First-principles data

formula, system, functional, remark, initial-state In 1s core-level binding energy shift relative to the In average in the defect-free film [eV], "In 1s BE shift (initial state only, same atom, defective minus pristine) [eV]"
amorphous indium gallium zinc oxide with an atomic ratio of In:Ga:Zn = 3:1:2, "In atom (bonded to 6 O; 3.95 Å from the defect) at interstitial H (charge -1; as a hydroxyl; nearest metals Ga at 2.3 Å, In at 2.7 Å, In at 2.7 Å, Zn at 3.1 Å and In at 3.2 Å)", r2SCAN, "not checked against measurements; a learned potential made the glass; metals trap two of the electrons, and in HSE06 such forms are almost never as stable as charge +1; includes a lasting rearrangement of the glass; without the cell's charged background, about 0.2 eV higher per unit of positive charge; with the core hole its sign may differ", -0.07, -0.04
low-density a-InGaZnO4 (ρ = 4.75 g/cm³), "In atom (neighbours O at 2.00, 2.06, 2.09 and 2.13 Å; nearest metal In at 3.26 Å; 2.4 Å from the defect) at an O vacancy (charge +2; the missing O was bonded to 3 In and 1 Ga; nearest metals In at 2.4 Å, In at 2.6 Å, Ga at 2.7 Å, In at 3.0 Å and Zn at 3.6 Å)", r2SCAN, "not checked against measurements; a learned potential made the glass; the structure isn't a minimum in HSE06; includes a lasting rearrangement of the glass; without the cell's charged background, about 0.2 eV higher per unit of positive charge; with the core hole its sign may differ", 0.61, 0.54
amorphous In-Ga oxide (In:Ga = 1:1), "In atom (bonded to 6 O; 3.24 Å from the defect) at interstitial H (charge -1; as H on metal; nearest metals Ga at 1.6 Å, Ga at 2.0 Å, Ga at 2.8 Å, In at 3.2 Å and In at 3.2 Å)", r2SCAN, "not checked against measurements; a learned potential made the glass; usually not the lowest form at this charge; without the cell's charged background, about 0.2 eV higher per unit of positive charge; with the core hole its sign may differ", 0.18, -0.04
amorphous indium gallium zinc oxide with an atomic ratio of In:Ga:Zn = 3:1:1, "In atom (bonded to 6 O; 2.65 Å from the defect) at interstitial H (charge +1; as a hydroxyl; nearest metals Zn at 2.5 Å, In at 2.7 Å, Zn at 2.7 Å, In at 2.8 Å and Zn at 2.8 Å)", r2SCAN, "not checked against measurements; a learned potential made the glass; without the cell's charged background, about 0.2 eV higher per unit of positive charge; with the core hole its sign may differ", -0.62, -0.11
amorphous indium gallium zinc oxide with an atomic ratio of In:Ga:Zn = 1:3:2, "In atom (bonded to 4 O; to 5 O without the defect; 2.50 Å from the defect) at an O vacancy (charge 0; the missing O was bonded to 1 In, 1 Ga and 2 Zn; nearest metals Ga at 1.4 Å, Zn at 1.4 Å, In at 2.5 Å, Zn at 2.7 Å and Zn at 3.4 Å)", r2SCAN, not checked against measurements; a learned potential made the glass; with the core hole its sign may differ, 0.01, 0.32
amorphous indium gallium zinc oxide with an atomic ratio of In:Ga:Zn = 1:1:2, "In atom (bonded to 5 O; to 6 O without the defect; 3.31 Å from the defect) at interstitial H (charge +1; as a hydroxyl; nearest metals Ga at 2.4 Å, Zn at 2.5 Å, Ga at 3.2 Å, In at 3.3 Å and In at 3.6 Å)", r2SCAN, "not checked against measurements; a learned potential made the glass; without the cell's charged background, about 0.2 eV higher per unit of positive charge; with the core hole its sign may differ", 0.03, 0.26
amorphous indium gallium zinc oxide with an atomic ratio of In:Ga:Zn = 2:1:1, "In atom (bonded to 5 O; 3.63 Å from the defect) at an O vacancy (charge +2; the missing O was bonded to 1 In and 2 Ga; nearest metals In at 2.1 Å, Ga at 2.6 Å, Ga at 2.7 Å, Zn at 3.2 Å and In at 3.3 Å)", r2SCAN, "not checked against measurements; a learned potential made the glass; without the cell's charged background, about 0.2 eV higher per unit of positive charge; with the core hole its sign may differ", -0.43, -0.66
a-InZnO (In:Zn = 5:1), "In atom (bonded to 4 O; 3.43 Å from the defect) at interstitial H (charge +1; as a hydroxyl; nearest metals In at 2.6 Å, In at 2.7 Å, In at 2.9 Å, In at 3.0 Å and In at 3.2 Å)", r2SCAN, "not checked against measurements; a learned potential made the glass; without the cell's charged background, about 0.2 eV higher per unit of positive charge; with the core hole its sign may differ", -0.08, 0.09
amorphous indium gallium zinc oxide with an atomic ratio of In:Ga:Zn = 2:1:3, "In atom (with a share of the trapped electrons; neighbours O at 2.16, 2.17, 2.23, 2.28 and 2.31 Å; nearest metal Ga at 2.87 Å; 2.14 Å from the defect) at an O vacancy (charge 0; the missing O was bonded to 2 In, 1 Ga and 1 Zn; nearest metals Ga at 1.7 Å, In at 2.1 Å, In at 2.4 Å, Zn at 2.7 Å and Zn at 2.9 Å)", r2SCAN, not checked against measurements; a learned potential made the glass; it may ionize in a larger cell; with the core hole its sign may differ, -0.07, 0.26
a-InGaO (In:Ga = 3:1), "In atom (bonded to 5 O; 3.69 Å from the defect) at an O vacancy (charge +2; the missing O was bonded to 2 In and 2 Ga; nearest metals In at 2.2 Å, Ga at 2.4 Å, In at 2.5 Å, Ga at 2.6 Å and Ga at 3.4 Å)", r2SCAN, "not checked against measurements; a learned potential made the glass; includes a lasting rearrangement of the glass; without the cell's charged background, about 0.2 eV higher per unit of positive charge; with the core hole its sign may differ", -0.22, -0.13
amorphous In-Ga-Zn oxide (In:Ga:Zn = 4:1:1), "In atom (bonded to 5 O; 3.40 Å from the defect) at interstitial H (charge +1; as a hydroxyl; nearest metals In at 2.6 Å, Zn at 2.6 Å, In at 2.7 Å, In at 2.8 Å and Ga at 3.2 Å)", r2SCAN, "not checked against measurements; a learned potential made the glass; without the cell's charged background, about 0.2 eV higher per unit of positive charge; with the core hole its sign may differ", -0.04, 0.05
a-In2O3, "In atom (neighbours O at 2.05, 2.15, 2.15, 2.16 and 2.33 Å; nearest metal In at 3.16 Å; 2.83 Å from the defect) at an O vacancy (charge +2; the missing O was bonded to 3 In; nearest metals In at 2.5 Å, In at 2.7 Å, In at 2.8 Å, In at 2.9 Å and In at 3.6 Å)", r2SCAN, "not checked against measurements; a learned potential made the glass; without the cell's charged background, about 0.2 eV higher per unit of positive charge; with the core hole its sign may differ", 0.46, 0.42